Computed values

With ωB97M-V//ωB97X-D3(BJ), we obtain for the gas-phase ion-pair formation e⁻ + Ga(CH2tBu)Cl2 → Ga(CH2tBu)Cl⁺ + Cl⁻ + e⁻ (remark: not checked against measurements) a thermodynamic threshold energy at 0 K of 7.33 eV.